Calculated properties

With ωB97X-D3(BJ), we obtain for the oxidative addition (OA) reaction between gaseous Ru(dmbd)(CO)₂ and H₂S that produces gaseous RuH(dmbd)(SH)(CO)₂ (dmbd: 2,3-dimethylbutadiene) (remark: a species has a lower, rearranged form; the path may end in a higher isomer of the product) a ΔSr(T = 298 K, P = 1 bar) of -160.4 J/(mol K) and a ΣZPE(products) − ΣZPE(reactants) of 9.0 kJ/mol. With DD-PBE0 on HSE06 geometries, we obtain for Na_Al in wurtzite AlN [No. 186] (charge 0, spin 1, about Cs symmetry, nucleus: Al with 4 N at 1.87 to 1.89 Å, 1.89 Å from the atom with the most spin, mean of 2 alike) (remark: the isotropic part lacks core polarization) an isotropic component of the aluminum-27 hyperfine interaction of -13.8 MHz and a ²⁷Al anisotropic hyperfine constant b (A∥ = a + 2b) of 0.47 MHz. Calculations on the (Cuᵢ + Hf_Si) complex in alpha-quartz SiO₂ [No. 154] (charge +2, spin 1/2, about C1 symmetry, nucleus: Cu with 4 O at 1.89 to 2.24 Å, part of the defect and with the most spin) with DD-PBE0 on HSE06 geometries yield an atomic spin population (Voronoi partitioning) of 0.849 electrons. Calculations on model 3 of the hollow-site C adatom (Si3≡C•) near the polar-face SiO₂/4H-SiC interface (0.5 Å into the amorphous SiO2 from interface 1, the Si face, (0001), of 4H-SiC against SiO2, total charge 0, reaction: C-H → H in one of that atom's back bonds) with r2SCAN meta-GGA (remark: one path at one site in one model; the same calculation in HSE06 missed its lab check) yield an Ea,fwd of 3.91 eV, an ETS − EFS of 0.19 eV and a reaction energy of 3.73 eV. Calculations on Be on In's site next to Si on In's site in zinc-blende InP [F-43m] (charge 0, Cs symmetry, local vibrational mode: the 4th highest of 12 found about its light atoms, shared by the defect's Be and Si) with r2SCAN meta-GGA (remark: further local modes may be missing; the cell may be too small) yield a kinetic energy fraction of the mode localized on a P neighbor at 2.31 Å from the defect Be of 0.03 and an angle of the mode eigenvector to a ⟨111⟩ axis at the defect's silicon atom of 2 °. Calculations on solute Hf atoms in RuSi (ruthenium silicide) [No. 221] (chemical potentials bounded by the elemental phases or spontaneous vacancy formation, competing compounds not considered) with RPBE on r2SCAN geometries (remark: the same calculation in r2SCAN missed its lab check) yield an activation energy for Si-vacancy-mediated diffusion at equilibrium under Ru-rich conditions, referenced to the most stable site of 3.38 eV and an activation energy for Si-vacancy-mediated diffusion at equilibrium under Si-rich conditions, referenced to the most stable site of 3.85 eV. With r2SCAN meta-GGA, we obtain for a Ga atom (neighbours O at 1.86, 1.87 and 1.90 Å; H at 1.57 Å; nearest metal Zn at 2.99 Å; 1.57 Å from the defect) at an O vacancy holding two H (charge +2; as one H on metal and a hydroxyl; the missing O was bonded to 2 Ga and 1 Zn; nearest metals Ga at 1.6 Å, Zn at 2.7 Å, Ga at 2.8 Å, Ga at 2.8 Å and Ga at 3.1 Å) in amorphous In-Ga-Zn-O (In:Ga:Zn = 1:2:1) (remark: not checked against measurements; a learned potential made the glass; without the cell's charged background, about 0.2 eV higher per unit of positive charge; with the core hole its sign may differ) a Ga 1s BE shift (initial state only) vs. mean Ga BE of the defect-free film of 0.22 eV and an initial-state contribution to the Ga 1s binding energy shift, referenced to the same atom with no defect present of 0.14 eV. With RPBE on r2SCAN+rVV10 geometries, we obtain for a short-circuited W(110)/ZrO₂(001)/W(110) capacitor with a polar Pca2_1 film (8 cation planes thick, bcc W strained to fit the film, abrupt single-domain model, polarization counted from cubic fluorite, with 1 O added for each outermost cation at its top interface, polarized away from the top interface) (remark: not checked against measurements) a change in electron barrier height at the top interface relative to the stoichiometric interface of 0.28 eV. With r2SCAN+rVV10, we obtain for Cu(111) with a quarter monolayer of C (remark: the added element's arrangement is assumed) a mean d-band energy of surface-layer Cu relative to the Fermi energy of -3.10 eV. Calculations on the aqueous cleavage of the Si-Si bond of SiH(OH)-Si on an edge of a ten-atom cage cut from silicon and capped with H, as on a (100) face (a cluster model of silicon) by acid hydrolysis with H3O⁺ (extra explicit waters: 3, etchant: 1 M, mechanism: direct (no adduct), path: alternative to the lowest found) with LC-ωPBE-D3(BJ)/SMD//B3LYP-D4 (remark: this method missed its lab check; probably too high, as the hydronium must stay beside the bond) yield a maximum Gibbs energy rise from the reactants or any minimum to a later transition state at 25 °C of 158.7 kJ/mol. With B2GP-PLYP-D3(BJ)//ωB97X-D3(BJ), we obtain for the gas-phase ion-pair formation e⁻ + SiF3(iPr-amd) → SiF2(iPr-amd)⁺ + F⁻ + e⁻ (iPr-amd: N,N'-diisopropylacetamidinato) (remark: not checked against measurements) a thermochemical threshold at 0 K of 8.01 eV. With transition-state theory on r2SCAN+rVV10, we obtain for F/Rh(100) (single adatom) (remark: this method missed its lab check on barriers; the program warned about an electronic state; only a scale, as the barrier is under 3 kT) a surface-diffusion hop rate per path, lowest-barrier direction, 400 °C of 5.5e+11 s⁻¹. Calculations on the reaction ZrCp(NMe2)3 → Zr(C5H5)(NMe2)2* + NMe2* (dissociative adsorption) on bare β-Si3N4(0001) (in-plane supercell area of 1.50 nm²) with r2SCAN+rVV10 yield an E_HOMO − E_vac of the slab before the reaction step of -6.21 eV, a slab LUMO energy relative to vacuum before the reaction step of -3.34 eV, an outward dipole change Δμ per cell (TS − initial surface) of 1.80 e Å and a TS partial charge on the reacting Si atom (Hirshfeld partitioning) of 0.44 e. With r2SCAN+rVV10, we obtain for Ru on Al's site in Al4Sb3As [P-43m] (an ordered alloy) a Bader charge on Ru for defect charge state q = +1 of -0.12 e and a Bader charge on Ru for defect charge state q = 0 of -0.13 e. Calculations on the (S_O + Li_Zn) complex in zincite (ZnO) (charge 0, spin 1/2, about Cs symmetry, nucleus: Zn with 3 O at 1.94 to 1.95 Å and 1 S at 2.28 Å, 2.28 Å from the atom with the most spin, mean of 2 alike) with HSE06 hybrid DFT (remark: this charge is never the stable one; the isotropic part lacks core polarization) yield a smallest-magnitude principal value of the ⁶⁷Zn hyperfine tensor of -11.2 MHz, a principal component of A(⁶⁷Zn) with the second-largest absolute value of -13.0 MHz and a ⁶⁷Zn A-tensor principal value (largest by magnitude) of -17.1 MHz. Calculations on the dissociation of an isolated AlH₂(NiPr₂) molecule into AlH(NiPr₂) and H⁻ upon capture of a free electron with CCSD(T)//ωB97X-D3(BJ) (remark: not checked against measurements) yield a thermochemical threshold at 0 K of 2.92 eV. Calculations on the reaction HBr(g) → Br(surface) + 1/2 H2(g) on clean (2×2) adatom-reconstructed Si(111) surface, with rest atoms, after uptake of 5.2 Br atoms/nm² (surface area of 1.53 nm² per cell) with HSE06//r2SCAN+rVV10 (remark: r2SCAN+rVV10 missed its lab check on metals; a rebuilt layer, which a real surface needn't reach) yield a mean energy change of the reaction on going from zero to this coverage of -1.67 eV. Calculations on Ir(cyclo[CCH₂CH₂CHCHCH₂CH₂CH])(EtCp)* → Ir(EtCp)* + cyclo[CCH₂CH₂CHCHCH₂CH₂CH]* on Ir(100) with harmonic transition-state theory on RPBE//rev-vdW-DF2 (remark: the saddle has no imaginary mode on a rigid slab; the barrier may be too low, as DFT didn't follow the whole path) yield a lg(k_rev/s⁻¹) at 300 °C, site-normalised, unit coverages of -5.6. Calculations on the conversion of adsorbed HCOOH to adsorbed HCOO plus adsorbed hydrogen on Ru(0001) covered beforehand by 1.3 DMBD per nm² (1.59 nm² cell, dmbd: 2,3-dimethylbutadiene) with rev-vdW-DF2 yield an O-H bond length in the transition state (breaking bond) of 1.38 Å, an abs(ν_imag) at the TS, rigid slab of 989 1/cm, a q_ads(TS), net Bader charge of -0.44 e and a zero-point energy contribution to the forward activation barrier of -0.18 eV. With r2SCAN meta-GGA, we obtain for an In atom (bonded to 5 O; 3.28 Å from the defect) at interstitial H (charge -1; as H on metal; nearest metals In at 1.8 Å, In at 2.2 Å, In at 2.8 Å, In at 3.0 Å and In at 3.3 Å) in amorphous In-Zn-O with In:Zn = 5:1 (remark: not checked against measurements; a learned potential made the glass; the structure isn't a minimum in HSE06; usually not the lowest form at this charge; without the cell's charged background, about 0.2 eV higher per unit of positive charge; with the core hole its sign may differ) an In 1s BE shift (initial state only) vs. mean In BE of the defect-free film of -0.03 eV and an initial-state contribution to the In 1s binding energy shift, referenced to the same atom with no defect present of 0.09 eV. Calculations on a Cl atom (in AlCl; bonded to Al) of the adsorbed product of the step O-H* + O-AlMeCl* → (O)2AlCl* + CH4 (earlier: AlMe2Cl monomer binds at O-H and loses Me as CH4) on hydroxylated hexagonal La₂O₃(0001) surface at a coverage of 10.0 OH nm⁻² (θ = 0.83 nm⁻²) with HSE06 ΔSCF on r2SCAN+rVV10 geometries (remark: not checked against measurements; one of several forms of this termination; the surface is metastable, as it has a lower form; the product may have lower forms; a little less sure, as it converged slowly) yield a Cl 2p3/2 CLS relative to Cl bonded to Al in gas-phase dimethylaluminium chloride of -2.77 eV. Calculations on a single silver adatom on cobalt (0001) subjected to 1.5% in-plane biaxial compression with r2SCAN+rVV10 (remark: this method missed its lab check on metal adatoms) yield an adsorption energy referenced to the isolated gas-phase atom (negative if bound) of -2.825 eV. With r2SCAN+rVV10, we obtain for single V atom on freestanding 1H-MoTe₂ monolayer with one Te vacancy in the top Te layer (where the adatom comes to rest from above, 2D periodic sheet model with 62 atoms) a HOMO energy referenced to vacuum at the atom-bearing face of -4.81 eV and an E_LUMO vs. vacuum level on the side with the atom of -3.98 eV. Calculations on an N vacancy with added F near the Si₂N₂O/Si(001) interface (z = 0.2 Å into Si, with z = 0 at interface 1) with r2SCAN meta-GGA (remark: one site in one model; the defect moves or rebonds away from this site; not checked against measurements) yield an energy gained by binding F, relative to interstitial F 3.3 Å into a-Si₂N₂O, for EF at the Si valence-band edge of 1.89 eV. With r2SCAN meta-GGA, we obtain for C on S's site next to a vacancy of W in 2H-WS2 [P63/mmc] (2H polytype, at the measured lattice, charge 0, C1 symmetry, local vibrational mode: the 6th highest of 6, mostly of atoms other than the defect's C, in a phonon gap) (remark: its lab check passed, but had no case like this) a harmonic isotope shift ν(¹³C) − ν(¹²C) for substitution of the defect C atom of -1.0 1/cm. Calculations on gaseous Sn(allyl)Cl3 (name: (allyl)trichlorotin) with ωB97M-V//ωB97X-D3(BJ) yield an energy of the relaxed cation relative to the cation at the neutral geometry of -0.62 eV. Calculations on a Zn atom (neighbours O at 1.89, 1.98 and 1.99 Å; nearest metal Zn at 2.72 Å; 2.09 Å from the defect) at an O vacancy (charge +2; the missing O was bonded to 1 Ga and 3 Zn; nearest metals Zn at 2.1 Å, Ga at 2.3 Å, Zn at 2.5 Å, Zn at 2.7 Å and Zn at 2.9 Å) in amorphous Ga-Zn-O with Ga:Zn = 1:2 with HSE06 ΔSCF on r2SCAN geometries (remark: not checked against measurements; a learned potential made the glass; includes a lasting rearrangement of the glass; without the cell's charged background, about 0.2 eV higher per unit of positive charge) yield a Zn 2p BE shift vs. mean Zn BE of the defect-free film of 1.04 eV. With r2SCAN+rVV10, we obtain for the ligand transfer F* + Ga(CH3)3 → CH3* + GaF(CH3)2, which hands CH3 to a top Hf atom (originally bonded to 5 F and 1 O) on amorphous HfO₂ with 6.7×10¹⁴ F atoms/cm² (surface area of 1.19 nm² per cell) (remark: one patch of a glass that a learned potential made; the surface is metastable, as it has a lower form) a change in zero-point energy on adsorption, before reaction of 0.09 eV and a ZPE correction to the reaction energy (separated reactants → separated products) of 0.00 eV. Calculations on substitutional Nb_Hf defect at the (100) 180° domain wall of Pca2_1 HfO₂ (reversed-tetragonal wall with registered polar layers, Q = +1, defect located at (0, 0, 0) in the non-polar parent's cell, one defect per 51 Å² of domain wall) with r2SCAN+rVV10 yield a min. Nb bond length (most stable DW site) of 1.88 Å, a Nb Bader charge at the energetically favored wall site of 2.88 e, a minimum Nb bond length in the lower-energy domain of 1.90 Å and a q_Bader(Nb) in the preferred domain of 2.89 e. Calculations on the gas-phase ligand exchange NiCl2 + SiH3N(CH3)2 → Ni(N(CH3)2)Cl + SiH3Cl with ωB97M-V//ωB97X-D3(BJ) (remark: not checked against measurements) yield a ΔrH(298 K) of 20.4 kJ/mol, a ΔrG(100 °C, 1 bar) of 18.4 kJ/mol, a ΔrG(200 °C, 1 bar) of 17.8 kJ/mol, a ΔrG(300 °C, 1 bar) of 17.2 kJ/mol and a ΔrG(400 °C, 1 bar) of 16.7 kJ/mol. With HSE06+D3(BJ)//r2SCAN+rVV10, we obtain for a 4-atom Mn cluster on monolayer 1T-HfS2 (lowest form found, unreacted with the surface) (remark: the same calculation in r2SCAN+rVV10 missed its lab check; the program warned about an electronic state; its magnetic state differs between methods) a −E_form per atom of the adsorbed cluster, relative to isolated adatoms (positive = stable) of -0.06 eV, an average energy per atom needed to remove all atoms of the cluster from the surface to vacuum as free atoms of 1.89 eV and a fragmentation energy into adsorbed clusters of 2 and 2 atoms of 0.45 eV. With ωB97M-V/SMD//B3LYP-D4, we obtain for the third intermediate in the aqueous cleavage of the Si-Si bond of SiF3-SiH2SiH3 (a cluster model of silicon) by OH⁻ (3 further explicit waters, etchant at 1 mol/L, associative path; at this point: with the bond broken and a new group on the center) an IAO atomic charge at the Si centre of 2.11 e, an IAO partial charge of the leaving silicon atom of -0.36 e and a Si-O WBO (newly formed bond) of 0.89.